Computed values

HSE06-D3(BJ)//r²SCAN+rVV10 run on clean 2×1-reconstructed Si(001) surface containing rebonded SB steps, reaction SiH2Cl2(g) → SiHCl2* + H* (dissociative adsorption) at two neighbouring rebonded atoms at a step's foot (bare Si and bare Si), 4.73 nm² supercell (remark: not checked against measurements; the steps were kept buckled, though a level form with spins is lower in some methods) finished: E_ads of the unreacted molecule (negative = bound) = -0.84 eV